Within HSE06 on r2SCAN geometries, the (10-10) inversion domain boundary with the IDB* structure in BeO [P63mc] (3% out-of-plane compression, with work against the resulting constant stress counted in the energy) (remark: not checked against measurements) is found to have a planar fault energy of 223 mJ/m².
Within LDA on r2SCAN geometries, the coherent twin boundary on (111) in InP [F-43m] (a rotation twin, with 10×10²⁰ free holes per cm³) (remark: not checked against measurements) is found to have a planar fault energy of 11.1 mJ/m².